Computed values

- Na3SbTe4 (C2/m, No. 12), in the Ag3SbTe4 lattice: r²SCAN average nearest-neighbour interatomic distance 2.924 Å, average distance from the Na site to its 6 nearest neighbors 3.009 Å
- HgIn4As4S (R3m), on the lattice of HgIn4As4Se: r²SCAN average nearest-neighbour interatomic distance 2.613 Å, average distance from the S site to its 4 nearest neighbors 2.655 Å
- Mn2SbBi (R-3m), on the lattice of Sc2SbBi: r²SCAN average nearest-neighbour interatomic distance 2.943 Å, average distance from the Mn site to its 6 nearest neighbors 2.974 Å
- CaPdGa intermetallic (P21/c, No. 14), (100) biaxial strain, ε∥ = +3%, ε⊥ = 0: r²SCAN average nearest-neighbour interatomic distance 2.673 Å, shortest Ga–neighbor distance in the first coordination shell 2.488 Å, maximum first-shell bond length around gallium 2.921 Å
- MoB3 (R-3m), on the lattice of CrB3: r²SCAN average nearest-neighbour interatomic distance 1.755 Å, average distance from the Mo site to its 10 nearest neighbors 2.203 Å
- Y2Pt4ZnPb3 intermetallic (P-4m2, No. 115), in the Y2Pt4ZnGa3 lattice: r²SCAN average nearest-neighbour interatomic distance 2.608 Å, average distance from the Pb site to its first coordination shell 2.615 Å
- Sn4AtI7 (Cm), on the lattice of Pb4AtI7: r²SCAN+rVV10 average nearest-neighbour interatomic distance 3.205 Å, average distance from the Sn site to its 6 nearest neighbors 3.213 Å
- GeSrTe2 (P4/mmm, No. 123), in the CaGeTe2 lattice: r²SCAN average nearest-neighbour interatomic distance 3.103 Å, average distance from the Sr site to its 6 nearest neighbors 3.104 Å